[rev-vdW-DF2] atomic O adsorbed on TiN(111), with a full layer of O in the places of the next N, adsorbate density 1.08 nm^-2 (remark: an idealized termination; a bond of the surface opens): shortest bond from adsorbate O to surface Ti = 1.62 Å